compound, space group, functional, volume [Å³/atom]
Zn4AgLi3Pd4Ba4, R3m, HSE06, 25.2